Simulation summary

ωB97X-D3(BJ) run on gaseous Sn(SiH3)4⁺, doublet, cation of: tetrakis(silyl)tin finished: zero-point energy = 2.735 eV
DFT-r2SCAN run on InGaZnO₄ in a low-density amorphous state at 4.75 g/cm³, Ga atom (bonded to 4 O; 3.83 Å from the defect) at interstitial H (charge +1; as a hydroxyl; nearest metals Ga at 2.4 Å, Ga at 2.6 Å, Zn at 2.7 Å, Zn at 2.9 Å and In at 3.2 Å) (remark: such values missed their lab check; a learned potential made the glass) finished: C_Q (e²qQ/h) of ⁷¹Ga = 23.6 MHz, electric field gradient asymmetry parameter = 0.84
ωB97M-V/SMD//B3LYP-D4 run on reaction of F⁻ with the Si(SiH₃)₃–Cl cluster model of halogen-etched Si that breaks the Si–Cl bond in water, no further explicit waters, etchant at 1 mol/L, direct path with no adduct (remark: this method missed its lab check; rough, as its top isn't a saddle; with so few waters the separated reactants lie too high, so the etchant seems too reactive) finished: largest free energy barrier at 25 °C measured from the reactants or any preceding minimum = 19.2 kJ/mol, decadic logarithm of the Eyring–Polanyi rate per bond in s⁻¹ at 25 °C with etchant at 1 mol dm⁻³ = 9.4, per-bond log_10(k_TST/L mol⁻¹ s⁻¹) at 25 °C in the dilute limit = 9.4
a mean-field microkinetic model on rev-vdW-DF2 (worse than guessing on published processes) run on thermal ALD of Mo on Mo(110) from MoBr4, then AlH3(N(CH3)3), doses: 10 Pa for 2 s then 100 Pa for 10 s, with 5 s purges (remark: this model missed its lab check; some by-products' volatility is assumed; saturation is unsure, as dense layers rebuild the surface; by-products leave only because the model's crowding weakens their binding; the cycles deposit an excess of the co-reactant's metal, off the film's composition, with solid C favoured; the co-reactant alone keeps depositing its own metal) finished: net Mo growth per cycle at 300 °C = 23 atoms/nm², net Mo growth per cycle at 400 °C = 23 atoms/nm²